Ba4Pt2ZnCuSb4 (space group Imm2) by r²SCAN (remark: doubtful: the cell and its end members may not have kept one structure) -> enthalpy of mixing ΔH_mix from the P-6m2 end members Ba2PtCuSb2 and Ba2PtZnSb2 -29.75 meV atom⁻¹